Calculations on gaseous ZrBr (name: zirconium monobromide) with binary-encounter-Bethe (BEB) theory on Hartree-Fock orbitals with an ωB97M-V threshold (remark: not checked against measurements; Hartree-Fock's electronic state may differ from DFT's; a ground state's spin is unsure) yield a peak total electron-impact ionisation cross-section of 10.5 Å² and a peak position of the electron-impact ionization cross section of 53 eV.
With r2SCAN+rVV10, we obtain for the reaction AlMe3 → C3H8Al* + H* (by C-H scission, with the H going to the surface's N; AlMe3 = trimethylaluminium) on bare TiN(100) (1.16 nm² cell) a partial charge of the reacting Ti atom at the transition state from Bader analysis of 1.87 e, a partial charge of the reacting N atom at the transition state from Bader analysis of -1.74 e, a partial charge of the reacting C atom at the transition state from Bader analysis of -1.13 e and a partial charge of the reacting H atom at the transition state from Bader analysis of 0.36 e.